Calculated properties

1. Sc2BiS [R-3m]: r2SCAN formation energy -1.39 eV per atom